First-principles data

When Si-site Ni (Ni_Si) in zinc-blende SiGe (alloy with ordered site occupancy, spin-only moment 1 μ_B at charge state -1, 2 μ_B at charge state -2) is calculated with DD-r2SCAN (remark: the spin is unsure; such values missed their lab check), the free-to-bound emission linewidth at 0 K (electron capture in charge state -1) is 0.09 eV.
We ran r2SCAN-D4//ωB97X-D3(BJ) on the gas-phase ion-pair formation e⁻ + TaCl4(SMe) → TaCl4⁺ + SMe⁻ + e⁻ (remark: not checked against measurements) and found that its thermochemical threshold E_th(0 K) is 8.12 eV.
When a C atom (bonded to 3 H and C) of intact adsorbed EtSH on ZrO2(-111) (monoclinic, clean surface) (adsorption density 0.75 nm⁻²) is calculated with PBEsol ΔSCF on r2SCAN+rVV10 geometries (remark: not checked against measurements), the binding-energy shift of the C 1s photoelectron peak relative to C attached to 3 H and one C in gaseous ethanethiol is -0.80 eV.
We ran optB88-vdW//rev-vdW-DF2 on the reaction Mo((CH3)3CN)2Cl2* → Mo(CH3C(CH2)(CH3)N)((CH3)3CN)Cl2* + H* on Mo(110) precovered with 6.8 N per nm² (A = 1.75 nm²) (remark: this method puts whole depositions too far uphill; the surface itself rearranges; the layer rearranges into a higher form than its reference, and a lower one may exist; it may split as it lands) and found that its reaction energy for separately adsorbed reactants and products is -0.18 eV.
We ran optB88-vdW//rev-vdW-DF2 on a layer of adsorbed NO on Si-terminated hexagonal MoSi2(10-11) (A = 1.07 nm²) (remark: not checked against measurements) and found that its average binding energy per adsorbate at 1.9 per nm², with negative meaning bound is -2.50 eV and its average binding energy per adsorbate at 2.8 per nm², with negative meaning bound is -2.43 eV.
We ran r2SCAN+rVV10 on a C atom (bonded to 3 H and S) of intact adsorbed MeSH on bare α-Al2O3(0001) (coverage 0.73 per nm²) and found that its bond distance R(C–H) is 1.09 Å, its bond distance R(C–S) is 1.82 Å and its height h above the top non-H atom of the adsorbate-free slab is 2.9 Å.
When Hf-site Na (Na_Hf) in HfN (Fm-3m) (element-rich limits at μ_i = μ_i(pure element) or where a vacancy formation energy reaches zero, other compounds neglected) is calculated with r2SCAN (remark: not checked against measurements), the solution energy of Na under Hf-rich conditions, relative to bulk Na is 0.58 eV and the solution energy of Na under N-rich conditions, relative to bulk Na is -0.30 eV.
We ran HSE06 on Ag on Ga's site in wurtzite GaN (P63mc) (in its lowest form at each charge) (remark: it may have changed its form; not checked against measurements) and found that its strain-induced shift in formation energy under -2% in-plane biaxial strain on (001), charge state q = 0 is 109 meV.